MgO (magnesium monoxide), Na–N defect pair (NaMg–NO), charge 0, spin 1, about C2v symmetry, nucleus: O with 5 Mg at 2.02 to 2.12 Å and 1 Na at 2.22 Å, 3.08 Å from the atom with the most spin, mean of 4 alike
functional: DFT-HSE06
site-projected net spin of p character (PAW sphere): 0.020 electrons

α-Al2O3 [R-3c], Ga on Al's site next to N on O's site, charge +2, spin 1/2, about C1 symmetry, nucleus: N with 1 O at 1.44 Å and 3 Al at 1.96 to 2.10 Å, part of the defect and with the most spin
functional: DFT-HSE06
site-projected net spin of p character (PAW sphere): 0.513 electrons

beta-gallia [No. 12], Mg–Fe defect pair (MgGa–FeGa), charge -1, spin 5/2, on the Ga site with 6 O at a mean 2.00 Å and the Ga site with 6 O at a mean 2.00 Å, about C1 symmetry, nucleus: O with 2 Ga at 1.83 to 1.84 Å and 1 Fe at 1.98 Å, 1.98 Å from the atom with the most spin
functional: DFT-HSE06
site-projected net spin of p character (PAW sphere): 0.075 electrons